Simulation summary

formula, symmetry, functional, remark, CBM effective mass [mₑ]
Al2GaPO7, Cm, LDA, -, 0.44
Mg1 S1 Se2 Zn2, "Cmc2_1, no. 36", HISS, -, 0.19
Cu1 K1 Te1, "Cmcm, no. 63", HSE03, doubtful: it relaxed to a cell whose proportions differ from the given one's by over 8%, 0.51
Al1 Au1 S2, "Pccm, no. 49", LDA, doubtful: it relaxed to a cell whose proportions differ from the given one's by over 8%, 0.27
LiRhF4, Cmmm, rVV10, doubtful, 5.14
As1 Br2 Cl4 Na1 Rb2, "I4/mmm, no. 139", r²SCAN, -, 0.54
As1 Nb1 Ru1, "F-43m, no. 216", OFR2, -, 0.30
TiPd2O6, P-31m, r²SCAN, -, 0.66